DFT results

crystal & space group & method & magnetic moment [μB/atom] \\
\hline
monoclinic Li4MnOF5 & C2/m & r²SCAN+U & 0.0 \\
Tl4US4 & C2/m & r²SCAN+rVV10 & 0.2 \\
triclinic AgMn(IO3)4 & P-1 & r²SCAN+rVV10 & 0.0 \\
CoNi4Pt7 & P-1 & r2SCAN & 0.7 \\
orthorhombic YZrNi10 & Pmmm & r2SCAN & 0.3 \\
hexagonal Mn4ZnC2As & P-6m2 & r2SCAN & 0.0 \\
Zr2Au3Zn5 & Cmc21 & r2SCAN & 0.0 \\
MnCr4Te8 & R-3m & r²SCAN+rVV10 & 1.2 \\